r2SCAN gives Ti2Pd3 (space group Cmcm) (T = 300 K) (remark: metallic, and in good metals electrons carry most of the heat; the lattice part leaves out scattering by electrons, so may be too high) a κ_e (Wiedemann–Franz, 300 K) of 15 W/(m·K), a lattice thermal conductivity (k_L) of 2.5 W/(m·K), a lattice thermal conductivity without isotope scattering of 2.6 W/(m·K), a κ_lat (grain size 100 nm) of 2.2 W/(m·K), a lattice thermal diffusivity α_L of 0.99 mm²/s, a volumetric heat capacity at constant volume of 2.55 MJ/(m³ K) and a heat-capacity-weighted anharmonic linewidth-to-frequency ratio in percent of 2.2.
r2SCAN predicts that Ti4GeSi3 (space group P21/m) (at 300 K) (remark: metallic, and in good metals electrons carry most of the heat; the lattice part leaves out scattering by electrons, so may be too high) has a κ_e (Wiedemann–Franz, 300 K) of 29 W/(m·K), a lattice contribution to the thermal conductivity parallel to a of 19 W/(m·K), a κ_lat (b axis) of 19 W/(m·K) and a lattice thermal conductivity along the c axis of 14 W/(m·K).
r2SCAN predicts that Hf2Si (space group I4/mcm) (T = 300 K) (remark: metallic, and in good metals electrons carry most of the heat; the lattice part leaves out scattering by electrons, so may be too high) has a κ_e (Wiedemann–Franz, 300 K) of 32 W/(m·K), a lattice contribution to the thermal conductivity parallel to a of 46 W/(m·K), a κ_lat (b axis) of 46 W/(m·K) and a lattice thermal conductivity along the c axis of 53 W/(m·K).
r2SCAN predicts that Ta2GaC MAX phase (space group P63/mmc) (T = 300 K) (remark: metallic, and in good metals electrons carry most of the heat; the lattice part leaves out scattering by electrons, so may be too high) has a κ_e (Wiedemann–Franz, 300 K) of 38 W/(m·K), a lattice contribution to the thermal conductivity parallel to a of 22 W/(m·K), a κ_lat (b axis) of 22 W/(m·K) and a lattice thermal conductivity along the c axis of 15 W/(m·K).
r2SCAN gives Ti3P-type Ta3Si (T = 300 K) (remark: metallic, and in good metals electrons carry most of the heat; the lattice part leaves out scattering by electrons, so may be too high) a PBEsol Wiedemann-Franz electronic thermal conductivity κ_el at 300 K of 5.5 W/(m·K), a lattice thermal conductivity (k_L) of 12 W/(m·K), a lattice thermal conductivity without isotope scattering of 12 W/(m·K), a κ_lat (grain size 100 nm) of 6.6 W/(m·K), a lattice thermal diffusivity α_L of 5.2 mm²/s, a volumetric heat capacity at constant volume of 2.25 MJ/(m³ K) and a heat-capacity-weighted anharmonic linewidth-to-frequency ratio in percent of 0.18.
r2SCAN gives HfZrC2 (space group P4/mmm) (T = 300 K) (remark: metallic, and in good metals electrons carry most of the heat; the lattice part leaves out scattering by electrons, so may be too high) a κ_e (Wiedemann–Franz, 300 K) of 44 W/(m·K), a lattice thermal conductivity (k_L) of 38 W/(m·K), a lattice thermal conductivity without isotope scattering of 47 W/(m·K), a κ_lat (grain size 100 nm) of 21 W/(m·K), a lattice thermal diffusivity α_L of 16 mm²/s, a volumetric heat capacity at constant volume of 2.45 MJ/(m³ K) and a heat-capacity-weighted anharmonic linewidth-to-frequency ratio in percent of 0.54.
r2SCAN gives Pd3B (space group Pnma) (T = 300 K) (remark: metallic, and in good metals electrons carry most of the heat; the lattice part leaves out scattering by electrons, so may be too high) a κ_e (Wiedemann–Franz, 300 K) of 50 W/(m·K), a lattice thermal conductivity (k_L) of 3.4 W/(m·K), a lattice thermal conductivity without isotope scattering of 3.4 W/(m·K), a κ_lat (grain size 100 nm) of 2.8 W/(m·K), a lattice thermal diffusivity α_L of 1.1 mm²/s, a volumetric heat capacity at constant volume of 2.94 MJ/(m³ K) and a heat-capacity-weighted anharmonic linewidth-to-frequency ratio in percent of 3.9.
r2SCAN gives 4H-Ag (space group P63/mmc) (T = 300 K) (remark: metallic, and in good metals electrons carry most of the heat; the lattice part leaves out scattering by electrons, so may be too high) a κ_e (Wiedemann–Franz, 300 K) of 380 W/(m·K), a lattice contribution to the thermal conductivity parallel to a of 3.1 W/(m·K), a κ_lat (b axis) of 3.1 W/(m·K) and a lattice thermal conductivity along the c axis of 2.6 W/(m·K). In the lab, Ag (fcc, Fm-3m) shows a thermal conductivity of 430 W/(m K) and a thermal conductivity of 407 W/(m K) (298 K).
r2SCAN predicts that Ti4GeSi7 (space group P-1) (T = 300 K) (remark: metallic, and in good metals electrons carry most of the heat; the lattice part leaves out scattering by electrons, so may be too high) has a PBEsol Wiedemann-Franz electronic thermal conductivity κ_el at 300 K of 39 W/(m·K), a lattice thermal conductivity (k_L) of 15 W/(m·K), a lattice thermal conductivity without isotope scattering of 16 W/(m·K), a κ_lat (grain size 100 nm) of 9.6 W/(m·K), a lattice thermal diffusivity α_L of 6.2 mm²/s, a volumetric heat capacity at constant volume of 2.46 MJ/(m³ K) and a heat-capacity-weighted anharmonic linewidth-to-frequency ratio in percent of 0.45.
r2SCAN predicts that ScGe (space group Cmcm) (at 300 K) (remark: metallic, and in good metals electrons carry most of the heat; the lattice part leaves out scattering by electrons, so may be too high) has a κ_e (Wiedemann–Franz, 300 K) of 34 W/(m·K), a lattice contribution to the thermal conductivity parallel to a of 19 W/(m·K), a κ_lat (b axis) of 12 W/(m·K) and a lattice thermal conductivity along the c axis of 20 W/(m·K).
r2SCAN gives Pd7Se4 (space group P21212) (T = 300 K) (remark: metallic, and in good metals electrons carry most of the heat; the lattice part leaves out scattering by electrons, so may be too high) a κ_e (Wiedemann–Franz, 300 K) of 7.9 W/(m·K), a lattice thermal conductivity (k_L) of 1.5 W/(m·K), a lattice thermal conductivity without isotope scattering of 1.5 W/(m·K), a κ_lat (grain size 100 nm) of 1.2 W/(m·K), a lattice thermal diffusivity α_L of 0.65 mm²/s, a volumetric heat capacity at constant volume of 2.26 MJ/(m³ K) and a heat-capacity-weighted anharmonic linewidth-to-frequency ratio in percent of 2.8.
r2SCAN predicts that ZrTiN2 (space group P4/mmm) (T = 300 K) (remark: metallic, and in good metals electrons carry most of the heat; the lattice part leaves out scattering by electrons, so may be too high) has a κ_e (Wiedemann–Franz, 300 K) of 29 W/(m·K), a lattice thermal conductivity (k_L) of 22 W/(m·K), a lattice thermal conductivity without isotope scattering of 23 W/(m·K), a κ_lat (grain size 100 nm) of 12 W/(m·K), a lattice thermal diffusivity α_L of 7.3 mm²/s, a volumetric heat capacity at constant volume of 2.97 MJ/(m³ K) and a heat-capacity-weighted anharmonic linewidth-to-frequency ratio in percent of 1.8.
r2SCAN predicts that IrGe (space group Pnma) (at 300 K) (remark: metallic, and in good metals electrons carry most of the heat; the lattice part leaves out scattering by electrons, so may be too high) has a κ_e (Wiedemann–Franz, 300 K) of 21 W/(m·K), a lattice thermal conductivity (k_L) of 4.2 W/(m·K), a lattice thermal conductivity without isotope scattering of 4.3 W/(m·K), a κ_lat (grain size 100 nm) of 2.8 W/(m·K), a lattice thermal diffusivity α_L of 1.7 mm²/s, a volumetric heat capacity at constant volume of 2.51 MJ/(m³ K) and a heat-capacity-weighted anharmonic linewidth-to-frequency ratio in percent of 2.6.
r2SCAN predicts that Cu2Sb-type MnAlGe (space group P4/nmm) (at 300 K) (remark: metallic, and in good metals electrons carry most of the heat; the lattice part leaves out scattering by electrons, so may be too high) has a PBEsol Wiedemann-Franz electronic thermal conductivity κ_el at 300 K of 17 W/(m·K), a lattice contribution to the thermal conductivity parallel to a of 11 W/(m·K), a κ_lat (b axis) of 11 W/(m·K) and a lattice thermal conductivity along the c axis of 10 W/(m·K).
r2SCAN predicts that NiAs-type AlP (T = 300 K) (remark: metallic, and in good metals electrons carry most of the heat; the lattice part leaves out scattering by electrons, so may be too high) has a κ_e (Wiedemann–Franz, 300 K) of 21 W/(m·K), a lattice thermal conductivity (k_L) of 7.9 W/(m·K), a lattice thermal conductivity without isotope scattering of 7.9 W/(m·K), a κ_lat (grain size 100 nm) of 6.3 W/(m·K), a lattice thermal diffusivity α_L of 3.5 mm²/s, a volumetric heat capacity at constant volume of 2.27 MJ/(m³ K) and a heat-capacity-weighted anharmonic linewidth-to-frequency ratio in percent of 3.2. Experimentally, AlP (sphalerite, F-43m) has a thermal conductivity of 92 W/(m K) (300 K).
r2SCAN gives NiSi (space group Pmmn) (T = 300 K) (remark: metallic, and in good metals electrons carry most of the heat; the lattice part leaves out scattering by electrons, so may be too high) a κ_e (Wiedemann–Franz, 300 K) of 76 W/(m·K), a lattice contribution to the thermal conductivity parallel to a of 13 W/(m·K), a κ_lat (b axis) of 14 W/(m·K) and a lattice thermal conductivity along the c axis of 18 W/(m·K).
r2SCAN predicts that hcp Ni (space group P63/mmc) (at 300 K) (remark: metallic, and in good metals electrons carry most of the heat; the lattice part leaves out scattering by electrons, so may be too high) has a PBEsol Wiedemann-Franz electronic thermal conductivity κ_el at 300 K of 310 W/(m·K), a lattice contribution to the thermal conductivity parallel to a of 23 W/(m·K), a κ_lat (b axis) of 23 W/(m·K) and a lattice thermal conductivity along the c axis of 16 W/(m·K). In experiments on Ni (Fm-3m), the thermal conductivity is 91 W/(m K) (300 K, 99.8% pure). In experiments on Ni (fcc, Fm-3m), the thermal conductivity is 92 W/(m K) (293 K).
r²SCAN+rVV10 predicts that A7 P (space group R-3m) (at 300 K) (remark: metallic, and in good metals electrons carry most of the heat; the lattice part leaves out scattering by electrons, so may be too high) has a charge-carrier thermal conductivity LσT at 300 K calculated with r²SCAN of 19 W/(m·K), an a-axis κ_ph within one 100 nm crystallite of 24 W/(m·K), an intragranular κ_lat along the b axis (grain size 100 nm) of 24 W/(m·K) and a c-axis lattice thermal conductivity of a single 100 nm grain of 6.9 W/(m·K).
r2SCAN gives Pt3Si (space group Pnma) (at 300 K) (remark: metallic, and in good metals electrons carry most of the heat; the lattice part leaves out scattering by electrons, so may be too high) a κ_e (Wiedemann–Franz, 300 K) of 20 W/(m·K), a lattice thermal conductivity (k_L) of 1.0 W/(m·K), a lattice thermal conductivity without isotope scattering of 1.0 W/(m·K), a κ_lat (grain size 100 nm) of 0.96 W/(m·K), a lattice thermal diffusivity α_L of 0.40 mm²/s, a volumetric heat capacity at constant volume of 2.62 MJ/(m³ K) and a heat-capacity-weighted anharmonic linewidth-to-frequency ratio in percent of 4.5.
r2SCAN predicts that C49 HfGe2 (T = 300 K) (remark: metallic, and in good metals electrons carry most of the heat; the lattice part leaves out scattering by electrons, so may be too high) has a κ_e (Wiedemann–Franz, 300 K) of 28 W/(m·K), a lattice contribution to the thermal conductivity parallel to a of 15 W/(m·K), a κ_lat (b axis) of 5.2 W/(m·K) and a lattice thermal conductivity along the c axis of 17 W/(m·K).
r2SCAN gives tetragonal Mo5Si3 (space group I4/mcm) (T = 300 K) (remark: metallic, and in good metals electrons carry most of the heat; the lattice part leaves out scattering by electrons, so may be too high) a κ_e (Wiedemann–Franz, 300 K) of 17 W/(m·K), a lattice thermal conductivity (k_L) of 15 W/(m·K), a lattice thermal conductivity without isotope scattering of 16 W/(m·K), a κ_lat (grain size 100 nm) of 8.5 W/(m·K), a lattice thermal diffusivity α_L of 5.8 mm²/s, a volumetric heat capacity at constant volume of 2.57 MJ/(m³ K) and a heat-capacity-weighted anharmonic linewidth-to-frequency ratio in percent of 0.59. Experiment gives Mo5Si3 (I4/mcm) a thermal conductivity of 21.8 W/(m K) (293 K).
r2SCAN predicts that Ni2Si (space group Pnma) (at 300 K) (remark: metallic, and in good metals electrons carry most of the heat; the lattice part leaves out scattering by electrons, so may be too high) has a κ_e (Wiedemann–Franz, 300 K) of 40 W/(m·K), a lattice contribution to the thermal conductivity parallel to a of 3.8 W/(m·K), a κ_lat (b axis) of 5.7 W/(m·K) and a lattice thermal conductivity along the c axis of 4.4 W/(m·K). In experiments on it, the thermal conductivity is 25 W/(m K) (298 K).
r2SCAN predicts that NbPd2 (space group Immm) (T = 300 K) (remark: metallic, and in good metals electrons carry most of the heat; the lattice part leaves out scattering by electrons, so may be too high) has a κ_e (Wiedemann–Franz, 300 K) of 59 W/(m·K), a lattice contribution to the thermal conductivity parallel to a of 15 W/(m·K), a κ_lat (b axis) of 13 W/(m·K) and a lattice thermal conductivity along the c axis of 10 W/(m·K).
r2SCAN gives WAl5 (space group P6322) (T = 300 K) (remark: metallic, and in good metals electrons carry most of the heat; the lattice part leaves out scattering by electrons, so may be too high) a κ_e (Wiedemann–Franz, 300 K) of 68 W/(m·K), a lattice contribution to the thermal conductivity parallel to a of 9.0 W/(m·K), a κ_lat (b axis) of 9.0 W/(m·K) and a lattice thermal conductivity along the c axis of 11 W/(m·K).
r2SCAN predicts that Ta5Ge3 (space group I4/mcm) (T = 300 K) (remark: metallic, and in good metals electrons carry most of the heat; the lattice part leaves out scattering by electrons, so may be too high) has a κ_e (Wiedemann–Franz, 300 K) of 22 W/(m·K), a lattice thermal conductivity (k_L) of 7.1 W/(m·K), a lattice thermal conductivity without isotope scattering of 7.3 W/(m·K), a κ_lat (grain size 100 nm) of 4.7 W/(m·K), a lattice thermal diffusivity α_L of 3.0 mm²/s, a volumetric heat capacity at constant volume of 2.38 MJ/(m³ K) and a heat-capacity-weighted anharmonic linewidth-to-frequency ratio in percent of 0.74.
r2SCAN gives AlB2-type TaB2 (T = 300 K) (remark: metallic, and in good metals electrons carry most of the heat; the lattice part leaves out scattering by electrons, so may be too high) a κ_e (Wiedemann–Franz, 300 K) of 62 W/(m·K), a lattice thermal conductivity (k_L) of 51 W/(m·K), a lattice thermal conductivity without isotope scattering of 56 W/(m·K), a κ_lat (grain size 100 nm) of 26 W/(m·K), a lattice thermal diffusivity α_L of 17 mm²/s, a volumetric heat capacity at constant volume of 3.00 MJ/(m³ K) and a heat-capacity-weighted anharmonic linewidth-to-frequency ratio in percent of 0.47. Measurements on it find a thermal conductivity of 10.9 W/(m K) (highest literature value, may be lowered by porosity and impurities).
r2SCAN predicts that Co2B (space group I4/mcm) (at 300 K) (remark: metallic, and in good metals electrons carry most of the heat; the lattice part leaves out scattering by electrons, so may be too high) has a PBEsol Wiedemann-Franz electronic thermal conductivity κ_el at 300 K of 49 W/(m·K), a lattice contribution to the thermal conductivity parallel to a of 16 W/(m·K), a κ_lat (b axis) of 16 W/(m·K) and a lattice thermal conductivity along the c axis of 16 W/(m·K). Experimentally, Co2B (I4/mcm) has a thermal conductivity of 14 W/(m K).
r2SCAN predicts that face-centered cubic Rh (T = 300 K) (remark: metallic, and in good metals electrons carry most of the heat; the lattice part leaves out scattering by electrons, so may be too high) has a κ_e (Wiedemann–Franz, 300 K) of 160 W/(m·K), a lattice thermal conductivity (k_L) of 50 W/(m·K), a lattice thermal conductivity without isotope scattering of 50 W/(m·K), a κ_lat (grain size 100 nm) of 32 W/(m·K), a lattice thermal diffusivity α_L of 18 mm²/s, a volumetric heat capacity at constant volume of 2.85 MJ/(m³ K) and a heat-capacity-weighted anharmonic linewidth-to-frequency ratio in percent of 0.35. Experiment gives it a thermal conductivity of 150 W/(m K) (293 K).
r2SCAN predicts that β-MoB (space group Cmcm) (at 300 K) (remark: metallic, and in good metals electrons carry most of the heat; the lattice part leaves out scattering by electrons, so may be too high) has a κ_e (Wiedemann–Franz, 300 K) of 58 W/(m·K), a lattice contribution to the thermal conductivity parallel to a of 46 W/(m·K), a κ_lat (b axis) of 38 W/(m·K) and a lattice thermal conductivity along the c axis of 42 W/(m·K).
r2SCAN predicts that hexagonal close-packed Zr (T = 300 K) (remark: metallic, and in good metals electrons carry most of the heat; the lattice part leaves out scattering by electrons, so may be too high) has a κ_e (Wiedemann–Franz, 300 K) of 17 W/(m·K), a lattice contribution to the thermal conductivity parallel to a of 12 W/(m·K), a κ_lat (b axis) of 12 W/(m·K) and a lattice thermal conductivity along the c axis of 12 W/(m·K). As measured, it has a thermal conductivity of 22.7 W/(m K) (α, 293 K) and a thermal conductivity of 22 W/(m K) (273 K).
r2SCAN predicts that Ga2Ti7O6 (space group C2/m) (at 300 K) (remark: metallic, and in good metals electrons carry most of the heat; the lattice part leaves out scattering by electrons, so may be too high) has a κ_e (Wiedemann–Franz, 300 K) of 6.8 W/(m·K), an a-axis κ_ph within one 100 nm crystallite of 5.2 W/(m·K), an intragranular κ_lat along the b axis (grain size 100 nm) of 9.9 W/(m·K) and a c-axis lattice thermal conductivity of a single 100 nm grain of 5.7 W/(m·K).
r2SCAN gives Fe2AlB2 (space group Cmmm) (at 300 K) (remark: metallic, and in good metals electrons carry most of the heat; the lattice part leaves out scattering by electrons, so may be too high) a PBEsol Wiedemann-Franz electronic thermal conductivity κ_el at 300 K of 23 W/(m·K), a lattice thermal conductivity (k_L) of 45 W/(m·K), a lattice thermal conductivity without isotope scattering of 47 W/(m·K), a κ_lat (grain size 100 nm) of 26 W/(m·K), a lattice thermal diffusivity α_L of 14 mm²/s, a volumetric heat capacity at constant volume of 3.30 MJ/(m³ K) and a heat-capacity-weighted anharmonic linewidth-to-frequency ratio in percent of 0.51.